compound; symmetry; method; cell volume per atom [Å³ per atom]
ScZrRh6; No. 123; PET-OMat-S (machine-learned potential); 15.3
ordered Sn0.5Ge0.5; No. 186; mBEEF; 29.0
ScRhCd4; F-43m; PET-OMAD-S (machine-learned potential); 18.8
AgBC4P2N2; No. 35; PET-OMAD-S (machine-learned potential); 22.4